PBEsol predicts that Cu3LiTe4Zr (P-43m) has an onset of strong absorption (10 per μm) of 1.996 eV, a reflectance at 589 nm of 40.45 %, a refractive index at 589 nm of 4.338, an extinction coefficient at 589 nm of 0.801, a refractive index at 193 nm of 2.004 and an extinction coefficient at 193 nm of 2.098.